Computed values

NbV$_3$O$_{10}$ in #6 by r2SCAN+D3(BJ) (remark: doubtful: the cell and its end members may not have kept one structure) => energy of mixing from V2O5 and Nb2O5 in the Pmmn structure 16.84 meV/atom